Calculated properties

Be3 Cd1 S7 Zn3 [R3m] / PET-OMAD-S (machine-learned potential) / Hill shear modulus: 34.21 GPa / Young's modulus (Voigt–Reuss–Hill average): 89.64 GPa / C<sub>11</sub>: 128.0 GPa / C<sub>12</sub>: 51.16 GPa / C<sub>13</sub>: 46.71 GPa / C<sub>33</sub>: 166.6 GPa
Cu1 Mo1 Ta6 W4 [Imm2] / EAM (force field) / Hill shear modulus: 88.10 GPa / Young's modulus (Voigt–Reuss–Hill average): 231.6 GPa / Poisson's ratio (Hill): 0.315 / longitudinal wave velocity of the polycrystalline aggregate: 4.436 km s⁻¹ / polycrystalline transverse sound velocity: 2.307 km s⁻¹ / Debye temperature (elastic): 301.6 K
Ag2 Mn1 S4 Sn1 [I-4] / GGA-PBEsol / Hill shear modulus: 14.86 GPa / Young's modulus (Voigt–Reuss–Hill average): 41.35 GPa / maximum site-projected spin moment: 3.981 μB / Poisson's ratio (Hill): 0.391 / longitudinal wave velocity of the polycrystalline aggregate: 4.170 km s⁻¹ / polycrystalline transverse sound velocity: 1.765 km s⁻¹
Ag1 Cs1 O1 [I4/mmm], on the lattice of CsAuO / GGA-PBEsol / Hill shear modulus: 9.13 GPa / Young's modulus (Voigt–Reuss–Hill average): 24.41 GPa / C<sub>11</sub>: 41.82 GPa / C<sub>12</sub>: 17.94 GPa / C<sub>13</sub>: 14.48 GPa
Li2AgIn [F-43m] / PET-OMat-S (machine-learned potential) / Hill shear modulus: 19.05 GPa / Young's modulus (Voigt–Reuss–Hill average): 49.50 GPa / C<sub>11</sub>: 51.40 GPa / C<sub>12</sub>: 35.93 GPa / C<sub>44</sub>: 34.26 GPa / Poisson's ratio (Hill): 0.299
C2 Co1 Ni4 Rh1 Zn2 [I4/mmm] / PET-OMat-S (machine-learned potential) / Hill shear modulus: 73.20 GPa / Young's modulus (Voigt–Reuss–Hill average): 195.9 GPa / C<sub>11</sub>: 282.2 GPa / C<sub>12</sub>: 188.8 GPa / C<sub>13</sub>: 117.6 GPa / C<sub>33</sub>: 404.2 GPa
ordered Ga<sub>0.2</sub>Al<sub>0.8</sub>As [I-4m2] / GFN1-xTB (tight binding) / Hill shear modulus: 28.19 GPa / Young's modulus (Voigt–Reuss–Hill average): 73.83 GPa / Poisson's ratio (Hill): 0.309 / Vickers hardness H<sub>V</sub> from an empirical formula: 4.257 GPa / longitudinal wave velocity of the polycrystalline aggregate: 4.964 km s⁻¹ / polycrystalline transverse sound velocity: 2.609 km s⁻¹
Ge1 Mn1 [Pm-3m] / GGA-PBEsol (remark: doubtful: the cell is unstable against strain in DFT) / Hill shear modulus: 40.49 GPa / Young's modulus (Voigt–Reuss–Hill average): 113.4 GPa / C<sub>11</sub>: 277.8 GPa / C<sub>12</sub>: 144.4 GPa / C<sub>44</sub>: 28.64 GPa / Poisson's ratio (Hill): 0.400
Al1 Sc1 Si2 [P-3m1] / PET-OMat-S (machine-learned potential) / Hill shear modulus: 32.80 GPa / Young's modulus (Voigt–Reuss–Hill average): 87.00 GPa / C<sub>11</sub>: 134.0 GPa / C<sub>12</sub>: 82.12 GPa / C<sub>13</sub>: 51.99 GPa / C<sub>33</sub>: 119.2 GPa
Al2Ga2PAs3 [F-43m] / r²SCAN / Hill shear modulus: 48.54 GPa / Young's modulus (Voigt–Reuss–Hill average): 120.7 GPa / C<sub>11</sub>: 123.2 GPa / C<sub>12</sub>: 55.84 GPa / C<sub>44</sub>: 62.00 GPa
C1 Ta2 Zn2 [R-3m] / SevenNet-l3i5 (machine-learned potential) / Hill shear modulus: 38.56 GPa / Young's modulus (Voigt–Reuss–Hill average): 105.1 GPa / C<sub>11</sub>: 182.7 GPa / C<sub>12</sub>: 98.11 GPa / C<sub>13</sub>: 90.51 GPa / C<sub>33</sub>: 227.2 GPa
wurtzite-derived Mg<sub>2</sub>SbN<sub>3</sub> / PET-OMat-S+D3(BJ) (machine-learned potential) / Hill shear modulus: 60.81 GPa / Young's modulus (Voigt–Reuss–Hill average): 155.7 GPa / Poisson's ratio (Hill): 0.280 / longitudinal wave velocity of the polycrystalline aggregate: 6.765 km s⁻¹ / polycrystalline transverse sound velocity: 3.739 km s⁻¹ / Debye temperature (elastic): 520.7 K
Fe1 Pd6 Sb1 [P4/mmm] / PET-OMat-S (machine-learned potential) / Hill shear modulus: 50.08 GPa / Young's modulus (Voigt–Reuss–Hill average): 135.1 GPa / C<sub>11</sub>: 199.2 GPa / C<sub>12</sub>: 126.9 GPa / C<sub>13</sub>: 124.4 GPa / C<sub>33</sub>: 192.6 GPa
Hf1 Se6 Sn1 Zr1 [P312] / rev-vdW-DF2 / Hill shear modulus: 17.19 GPa / Young's modulus (Voigt–Reuss–Hill average): 43.48 GPa / C<sub>11</sub>: 90.44 GPa / C<sub>12</sub>: 28.51 GPa / C<sub>13</sub>: 13.84 GPa / C<sub>33</sub>: 29.89 GPa
Hf4 N4 V1 Zr1 [Cm] / MACE-MPA-0 (machine-learned potential) / Hill shear modulus: 91.23 GPa / Young's modulus (Voigt–Reuss–Hill average): 236.4 GPa / Poisson's ratio (Hill): 0.296 / longitudinal wave velocity of the polycrystalline aggregate: 5.292 km s⁻¹ / polycrystalline transverse sound velocity: 2.850 km s⁻¹ / Debye temperature (elastic): 398.0 K
Hf3 Pt5 [Pbam] / HSE / Hill shear modulus: 44.80 GPa / Young's modulus (Voigt–Reuss–Hill average): 125.4 GPa / Poisson's ratio (Hill): 0.399 / longitudinal wave velocity of the polycrystalline aggregate: 3.858 km s⁻¹ / polycrystalline transverse sound velocity: 1.579 km s⁻¹ / Debye temperature (elastic): 205.1 K